- rhombohedral Bi2Se3 in R-3m, Au on Bi's site: HSE06 distance from the Au atom to its nearest neighbour, Se (charge +2) 2.50 Å, displacement of the Au atom from the lattice site (charge +2) 0.37 Å, distance from the Au atom to its nearest neighbour, Se (charge -2) 2.52 Å, displacement of the Au atom from the lattice site (charge -2) 1.23 Å